Simulation summary

We ran PET-OMat-S (machine-learned potential) on hexagonal C2 Ta1 V1 [No. 174] and found that its E_f is -0.06 eV per atom.
We ran GGA-PBEsol on the (11-20) surface of NaSn2As2 [R-3m] (6.1 Å film) and found that its density of states within about 0.2 eV of the Fermi energy is 0.878 states/eV per atom.